With r2SCAN, we obtain for TaV2W2 (R-3m) a real part of the dielectric function at 633 nm of -1.2 and an imaginary part of the relative permittivity at 633 nm of 26.
Calculations on La6CuAl (I4/mmm) with r2SCAN yield a real part of the dielectric function at 633 nm of -8.7 and an imaginary part of the relative permittivity at 633 nm of 22.